Simulation summary

Ag2TeCl6 (0001) [R-3, rhombohedral]; the study of adsorption in HSE06+D4 (starting from r2SCAN+rVV10's structures); adsorption energy of CO by HSE06+D4 -0.21 eV
Be2Ge2AsP3 (010) [Pc, monoclinic], slab: large; the study of adsorption in HSE06+D4 (starting from r2SCAN's structures); adsorption energy of CO by HSE06+D4 -0.85 eV